DFT results

formula	space group	case	functional	remark	result
ordered LuIn₀.₅Ga₀.₅N₂	Amm2, #38	-	PBEsol	-	lowest zone-center optical phonon frequency (negative if imaginary) 68.40 cm⁻¹; average electronic part of the relative permittivity 6.975; n_avg (long-wavelength limit, mean over directions) 2.641
Ca2Au2PSb	P3m1	at 1 GPa	SevenNet-l3i5 (machine-learned potential)	-	lowest zone-center optical phonon frequency (negative if imaginary) 48.89 cm⁻¹
AuPd₂Zn	P4/mmm, #123	-	HISS	doubtful: it relaxed to a cell whose proportions differ from the given one's by over 8%	lowest zone-center optical phonon frequency (negative if imaginary) 62.59 cm⁻¹
LaPt₂Cu₂	P4/mmm, #123	-	MACE-MPA-0 (machine-learned potential)	-	lowest zone-center optical phonon frequency (negative if imaginary) 27.00 cm⁻¹
scandium monotelluride	P6₃/mmc, #194	-0.8% equibiaxial strain in (0001)	PET-OMat-S (machine-learned potential)	-	lowest zone-center optical phonon frequency (negative if imaginary) 71.52 cm⁻¹
ScPtCuIn	F-43m, #216	-	MACE-MPA-0 (machine-learned potential)	-	lowest zone-center optical phonon frequency (negative if imaginary) 75.17 cm⁻¹
IrTeBr	P3m1, #156	-	r²SCAN+D3(BJ)	-	lowest zone-center optical phonon frequency (negative if imaginary) 116.0 cm⁻¹; average lattice thermal conductivity at 300 K 14.60 W/mK; lattice thermal conductivity perpendicular to the c axis at 300 K 21.23 W/mK; c-axis lattice thermal conductivity at 300 K 1.330 W/mK; isotopically pure lattice thermal conductivity κ_pure at 300 K, averaged over x, y and z 14.82 W/mK
InGa₂Al₃Sb₆	P3m1, #156	(11-20) biaxial strain, ε∥ = +2%, ε⊥ = 0	r2SCAN	-	lowest zone-center optical phonon frequency (negative if imaginary) 29.43 cm⁻¹
BaRuAs	P4/nmm, #129	-	PBEsol	-	lowest zone-center optical phonon frequency (negative if imaginary) 64.76 cm⁻¹
Cd2Mg2S3Se	Pmm2	-	PET-MAD-S 1.6 (machine-learned potential)	-	lowest zone-center optical phonon frequency (negative if imaginary) 46.91 cm⁻¹
ordered Mg₀.₇₅Hg₀.₂₅S	P-43m, #215	-	PBEsol	doubtful: two programs disagree under PBEsol	lowest zone-center optical phonon frequency (negative if imaginary) 53.88 cm⁻¹
gallium mononitride	-	(10-10) biaxial strain, ε∥ = +3%, ε⊥ = 0	GAM	-	lowest zone-center optical phonon frequency (negative if imaginary) 134.2 cm⁻¹
Hf₂PdIn	P4/mmm, #123	-	HISS	-	lowest zone-center optical phonon frequency (negative if imaginary) 77.93 cm⁻¹
MgZrPdCu	F-43m	-	PBEsol	-	lowest zone-center optical phonon frequency (negative if imaginary) 92.15 cm⁻¹; λe-ph 0.666; electron MFP at 300 K 3.077 nm
BaPtTe	I4₁md, #109	-	PET-OMat-S (machine-learned potential)	-	lowest zone-center optical phonon frequency (negative if imaginary) 42.65 cm⁻¹
Ra₂LaBiO₆	R-3, #148	-	PBEsol	-	lowest zone-center optical phonon frequency (negative if imaginary) 20.42 cm⁻¹; average electronic part of the relative permittivity 5.037; n_avg (long-wavelength limit, mean over directions) 2.244; birefringence (ne − no) -0.021
ZrNbWPd	Immm, #71	-	PBEsol	-	lowest zone-center optical phonon frequency (negative if imaginary) 54.72 cm⁻¹
ordered Mg₀.₅Cd₀.₅SiP₂	I-4, #82	-	PBEsol	-	lowest zone-center optical phonon frequency (negative if imaginary) 82.49 cm⁻¹; average electronic part of the relative permittivity 9.947; n_avg (long-wavelength limit, mean over directions) 3.154
CoZn₃	I4/mmm, #139	-	r2SCAN	doubtful: a missing or small moment may come from starting with too little spin, or none	lowest zone-center optical phonon frequency (negative if imaginary) 140.4 cm⁻¹
VCu₂Zn	P4/mmm, #123	-	PBEsol	-	lowest zone-center optical phonon frequency (negative if imaginary) 131.1 cm⁻¹; basal-plane resistivity due to electron-phonon scattering at 300 K 12.89 uOhm cm; phonon resistivity ρph parallel to c at T = 300 K 25.12 uOhm cm; λe-ph 0.612; electron MFP at 300 K 6.319 nm
delafossite copper indium oxide	-	-	BEEF-vdW	-	lowest zone-center optical phonon frequency (negative if imaginary) 117.3 cm⁻¹
Ba₃MgO	Pm-3m, #221	(001) biaxial strain, ε∥ = +2%, ε⊥ = 0	SevenNet-0 (machine-learned potential)	-	lowest zone-center optical phonon frequency (negative if imaginary) 51.22 cm⁻¹
ordered Hg₀.₄Zn₀.₆S₀.₄Te₀.₆	Imm2, #44	uniaxial strain ∥ [100]: +1%	PBEsol	-	lowest zone-center optical phonon frequency (negative if imaginary) 10.23 cm⁻¹
ordered Ga₀.₇₅Al₀.₂₅P₀.₂₅As₀.₇₅	R3m, #160	+2.4% equibiaxial strain in (11-20)	GFN1-xTB (tight binding)	-	lowest zone-center optical phonon frequency (negative if imaginary) 41.39 cm⁻¹